Within optPBE-vdW, orthorhombic AgCd<sub>3</sub>Nb<sub>3</sub>Ta<sub>3</sub> in Amm2, #38 is found to have a density of states within about 0.4 eV of the Fermi level of 0.667 states/eV per atom.
Within GGA-PBEsol, Si5C3Ge2 in Imm2 is found to have a density of states within about 0.4 eV of the Fermi level of 0.169 states/eV per atom.